Simulation summary

full-Heusler Co2FeGe by PBE with spin-orbit coupling → magnetostriction constant λ_100 (PBE) 19 ppm, magnetostriction constant λ_111 (PBE) 46 ppm, polycrystalline magnetostriction in PBE 35 ppm